DFT results

- Mg3Nb6O11 in P-3m1: G0W0@r2SCAN theoretical band gap by G0W0 1.20 eV
- LiLa3SiS7 in P63, no. 173, against: water: G0W0@r2SCAN theoretical band gap by G0W0 3.23 eV